the gas-phase silylation MoH2(EtCp)2 + SiH4 → MoH(EtCp)2(SiH3) + H2 was studied in PW6B95-D3(BJ)//ωB97X-D3(BJ) (remark: not checked against measurements), where its reaction enthalpy ΔH_r (298 K) equals -40.3 kJ mol⁻¹.
Within PBE0-D3(BJ)//ωB97X-D3(BJ), the gas-phase addition Mo((CH3)3CN)2Cl2 + Si2H6 → Mo(SiH3NC(CH3)3)((CH3)3CN)(SiH3)Cl2 (remark: not checked against measurements) is found to have a reaction enthalpy ΔH_r (298 K) of -53.0 kJ mol⁻¹.
Within ωB97M-V//ωB97X-D3(BJ), the gas-phase ligand-exchange reaction SnCl4 + SiF4 → SnCl3F + SiClF3 (remark: not checked against measurements) is found to have a reaction enthalpy ΔH_r (298 K) of 84.1 kJ mol⁻¹, a Gibbs free energy of the products relative to the reactants at 100 °C and 1 bar of 74.4 kJ mol⁻¹, a Gibbs free energy of the products relative to the reactants at 200 °C and 1 bar of 71.5 kJ mol⁻¹, a Gibbs free energy of the products relative to the reactants at 300 °C and 1 bar of 68.7 kJ mol⁻¹ and a Gibbs free energy of the products relative to the reactants at 400 °C and 1 bar of 65.7 kJ mol⁻¹.
Within PW6B95-D3(BJ)//ωB97X-D3(BJ), the bimolecular oxidative-addition reaction between Ru(CO)4(g) and H2S(g) producing RuH(SH)(CO)4(g) (remark: the same calculation in ωB97M-V missed its lab check on transition metals' reaction enthalpies) is found to have a reaction enthalpy ΔH_r (298 K) of -103.8 kJ mol⁻¹.
the abstraction reaction Ti(CH3)Cl3 + SiH3 → Ti(CH3)Cl2 + SiH3Cl in the gas phase was studied in PW6B95-D3(BJ)//ωB97X-D3(BJ) (remark: the same calculation in ωB97M-V missed its lab check on transition metals' reaction enthalpies), where its reaction enthalpy ΔH_r (298 K) equals -54.8 kJ mol⁻¹.
Within PBE0-D3(BJ)//ωB97X-D3(BJ), the gas-phase ligand exchange Ti(N(CH3)2)2Cl2 + BH3 → TiH(N(CH3)2)2Cl + BH2Cl (remark: not checked against measurements) is found to have a reaction enthalpy ΔH_r (298 K) of 92.0 kJ mol⁻¹.
the gas-phase conversion of B(CH3)3 to B(CH3)2(OCH2CH3) via protonolysis by CH3CH2OH with release of CH4 was studied in PBE0-D3(BJ)//ωB97X-D3(BJ), where its reaction enthalpy ΔH_r (298 K) equals -137.9 kJ mol⁻¹.
Within CCSD(T)//ωB97X-D3(BJ), the gas-phase conversion of Sn(CH3)3I to Sn(CH3)2I2 via protonolysis by HI with release of CH4 is found to have a reaction enthalpy ΔH_r (298 K) of -127.2 kJ mol⁻¹.
the gas-phase ligand-exchange reaction TaH2F3 + BH3 → TaH3F2 + BH2F was studied in PW6B95-D3(BJ)//ωB97X-D3(BJ) (remark: not checked against measurements), where its reaction enthalpy ΔH_r (298 K) equals 16.8 kJ mol⁻¹.
Within PBE0-D3(BJ)//ωB97X-D3(BJ), the gas-phase oxidative addition CuCp + SiH4 → CuH(SiH3)Cp (remark: the same calculation in ωB97M-V missed its lab check on transition metals' reaction enthalpies; a species has a lower, rearranged form; a species is a high-lying triplet, not what would really form) is found to have a reaction enthalpy ΔH_r (298 K) of 144.5 kJ mol⁻¹.
Within ωB97M-V//ωB97X-D3(BJ), the gas-phase protolysis NbHF4 + H2 → NbH2F3 + HF (remark: this method missed its lab check on transition metals' reaction enthalpies) is found to have a reaction enthalpy ΔH_r (298 K) of 161.5 kJ mol⁻¹, a Gibbs free energy of the products relative to the reactants at 100 °C and 1 bar of 152.9 kJ mol⁻¹, a Gibbs free energy of the products relative to the reactants at 200 °C and 1 bar of 150.9 kJ mol⁻¹, a Gibbs free energy of the products relative to the reactants at 300 °C and 1 bar of 149.1 kJ mol⁻¹ and a Gibbs free energy of the products relative to the reactants at 400 °C and 1 bar of 147.4 kJ mol⁻¹.
the gas-phase conversion of WH(O)2Cl to WH2(O)2 via protonolysis by H2 with release of HCl was studied in ωB97M-V//ωB97X-D3(BJ) (remark: this method missed its lab check on transition metals' reaction enthalpies), where its reaction enthalpy ΔH_r (298 K) equals 136.7 kJ mol⁻¹, its Gibbs free energy of the products relative to the reactants at 100 °C and 1 bar equals 130.4 kJ mol⁻¹, its Gibbs free energy of the products relative to the reactants at 200 °C and 1 bar equals 129.0 kJ mol⁻¹, its Gibbs free energy of the products relative to the reactants at 300 °C and 1 bar equals 127.9 kJ mol⁻¹ and its Gibbs free energy of the products relative to the reactants at 400 °C and 1 bar equals 126.9 kJ mol⁻¹.
Within PBE0-D3(BJ)//ωB97X-D3(BJ), the gas-phase protolysis TiCpCl3 + N2H4 → Ti(NH2NH)Cl3 + CpH (remark: the same calculation in ωB97M-V missed its lab check on transition metals' reaction enthalpies) is found to have a reaction enthalpy ΔH_r (298 K) of 32.0 kJ mol⁻¹.
the gas-phase ligand-exchange reaction SiH2(CH3)2 + BH3 → SiH3CH3 + BH2CH3 was studied in PBE0-D3(BJ)//ωB97X-D3(BJ) (remark: not checked against measurements), where its reaction enthalpy ΔH_r (298 K) equals -15.5 kJ mol⁻¹.
the gas-phase ligand-exchange reaction SnCl2 + In(CH3)3 → Sn(CH3)Cl + In(CH3)2Cl was studied in PBE0-D3(BJ)//ωB97X-D3(BJ) (remark: not checked against measurements), where its reaction enthalpy ΔH_r (298 K) equals -6.1 kJ mol⁻¹.
Within ωB97M-V//ωB97X-D3(BJ), the gas-phase protonolysis MoO2Br2 + CH3C(O)OH → MoO2(CH3C(O)O)Br + HBr (remark: this method missed its lab check on transition metals' reaction enthalpies) is found to have a reaction enthalpy ΔH_r (298 K) of 8.5 kJ mol⁻¹, a Gibbs free energy of the products relative to the reactants at 100 °C and 1 bar of 17.9 kJ mol⁻¹, a Gibbs free energy of the products relative to the reactants at 200 °C and 1 bar of 20.7 kJ mol⁻¹, a Gibbs free energy of the products relative to the reactants at 300 °C and 1 bar of 23.4 kJ mol⁻¹ and a Gibbs free energy of the products relative to the reactants at 400 °C and 1 bar of 26.1 kJ mol⁻¹.
the homogeneous gas reaction AlH(CH3)2 + Br → AlH(CH2)(CH3) + HBr (abstraction by Br) was studied in PBE0-D3(BJ)//ωB97X-D3(BJ), where its reaction enthalpy ΔH_r (298 K) equals 41.5 kJ mol⁻¹.
the gas-phase conversion of AlCl2F to AlClF2 via protonolysis by HF with release of HCl was studied in ωB97M-V//ωB97X-D3(BJ), where its reaction enthalpy ΔH_r (298 K) equals -24.8 kJ mol⁻¹, its Gibbs free energy of the products relative to the reactants at 100 °C and 1 bar equals -25.3 kJ mol⁻¹, its Gibbs free energy of the products relative to the reactants at 200 °C and 1 bar equals -25.5 kJ mol⁻¹, its Gibbs free energy of the products relative to the reactants at 300 °C and 1 bar equals -25.6 kJ mol⁻¹ and its Gibbs free energy of the products relative to the reactants at 400 °C and 1 bar equals -25.6 kJ mol⁻¹.
Within PBE0-D3(BJ)//ωB97X-D3(BJ), the abstraction reaction RuH2(PF3)4 + OH → RuH(PF3)4 + H2O in the gas phase (remark: the same calculation in ωB97M-V missed its lab check on transition metals' reaction enthalpies) is found to have a reaction enthalpy ΔH_r (298 K) of -171.6 kJ mol⁻¹.
Within PBE0-D3(BJ)//ωB97X-D3(BJ), the bimolecular oxidative-addition reaction between CoCl2(g) and CH3OH(g) producing CoH(CH3O)Cl2(g) (remark: the same calculation in ωB97M-V missed its lab check on transition metals' reaction enthalpies; a species has a lower, rearranged form; a species is a high-lying doublet, not what would really form) is found to have a reaction enthalpy ΔH_r (298 K) of 214.0 kJ mol⁻¹.
the gas-phase ligand exchange Pt(CH3)2(CO)2 + AlH3 → PtH(CH3)(CO)2 + AlH2(CH3) was studied in CCSD(T)//ωB97X-D3(BJ) (remark: not checked against measurements), where its reaction enthalpy ΔH_r (298 K) equals -39.5 kJ mol⁻¹.
the gas-phase protolysis Ni(CH2CHCH2)Cp + CH3C(O)OH → Ni(CH2CHCH2)(CH3C(O)O) + CpH was studied in PW6B95-D3(BJ)//ωB97X-D3(BJ) (remark: the same calculation in ωB97M-V missed its lab check on transition metals' reaction enthalpies), where its reaction enthalpy ΔH_r (298 K) equals 27.9 kJ mol⁻¹.
the gas-phase conversion of Ta(OH)2Cl3 to Ta(OH)3Cl2 via protonolysis by H2O with release of HCl was studied in ωB97M-V//ωB97X-D3(BJ) (remark: this method missed its lab check on transition metals' reaction enthalpies), where its reaction enthalpy ΔH_r (298 K) equals -4.0 kJ mol⁻¹, its Gibbs free energy of the products relative to the reactants at 100 °C and 1 bar equals -2.2 kJ mol⁻¹, its Gibbs free energy of the products relative to the reactants at 200 °C and 1 bar equals -2.1 kJ mol⁻¹, its Gibbs free energy of the products relative to the reactants at 300 °C and 1 bar equals -2.2 kJ mol⁻¹ and its Gibbs free energy of the products relative to the reactants at 400 °C and 1 bar equals -2.4 kJ mol⁻¹.
Within CCSD(T)//ωB97X-D3(BJ), the gas-phase conversion of SiCl(CH3)(NH2)2 to SiCl(NH2)3 via protonolysis by NH3 with release of CH4 is found to have a reaction enthalpy ΔH_r (298 K) of -66.0 kJ mol⁻¹.
the gas-phase reaction Zn(C2H5)2 → Zn(CH3CH) + C2H6 was studied in optB88-vdW//PBE0-D3(BJ) (remark: not checked against measurements), where its heat of reaction, ΔH, at 298 K equals 233.7 kJ mol⁻¹.
the gas-phase conversion of SiH(CH3)3 to SiH(CH3)2(OCH2CH3) via protonolysis by CH3CH2OH with release of CH4 was studied in CCSD(T)//ωB97X-D3(BJ), where its reaction enthalpy ΔH_r (298 K) equals -107.8 kJ mol⁻¹.
Within r2SCAN-D4//ωB97X-D3(BJ), the gas-phase conversion of W(NH2)F5 to W(NH2)2F4 via protonolysis by NH3 with release of HF (remark: the same calculation in ωB97M-V missed its lab check on transition metals' reaction enthalpies) is found to have a reaction enthalpy ΔH_r (298 K) of 50.0 kJ mol⁻¹.
the gas-phase conversion of WOFI3 to WOI4 via protonolysis by HI with release of HF was studied in PBE0-D3(BJ)//ωB97X-D3(BJ) (remark: the same calculation in ωB97M-V missed its lab check on transition metals' reaction enthalpies), where its reaction enthalpy ΔH_r (298 K) equals 13.4 kJ mol⁻¹.
the gas-phase protolysis SiBr3F + HF → SiBr2F2 + HBr was studied in r2SCAN-D4//ωB97X-D3(BJ), where its reaction enthalpy ΔH_r (298 K) equals -63.5 kJ mol⁻¹.
the gas-phase protolysis SnCl4 + CH3CH(CH3)OH → Sn(CH3CH(CH3)O)Cl3 + HCl was studied in PW6B95-D3(BJ)//ωB97X-D3(BJ), where its reaction enthalpy ΔH_r (298 K) equals 46.9 kJ mol⁻¹.
Within ωB97M-V//ωB97X-D3(BJ), the protolysis of Rh(C4H6)Cp with CH3CH2OH in the gas phase, yielding Rh(CH2CHCHCH2)(CH3CH2O) + CpH (remark: this method missed its lab check on transition metals' reaction enthalpies) is found to have a reaction enthalpy ΔH_r (298 K) of 178.1 kJ mol⁻¹, a Gibbs free energy of the products relative to the reactants at 100 °C and 1 bar of 173.9 kJ mol⁻¹, a Gibbs free energy of the products relative to the reactants at 200 °C and 1 bar of 173.5 kJ mol⁻¹, a Gibbs free energy of the products relative to the reactants at 300 °C and 1 bar of 173.3 kJ mol⁻¹ and a Gibbs free energy of the products relative to the reactants at 400 °C and 1 bar of 173.2 kJ mol⁻¹.
Within PW6B95-D3(BJ)//ωB97X-D3(BJ), the gas-phase insertion SiCl(CH3)3 + GeH2 → CH3GeH2SiCl(CH3)CH3 is found to have a reaction enthalpy ΔH_r (298 K) of -144.9 kJ mol⁻¹.